Calculated properties

PBEsol on rescaled r2SCAN geometries (VASP) gives Ar interstitial at the (111) coherent twin boundary in germanium (space group Fd-3m, cubic) (0 charge state, referenced to its preferred site in the bulk) (remark: not checked against measurements) a site energy (0.0 Å from the fault's middle, beside 6 Ge) of -1.296 eV.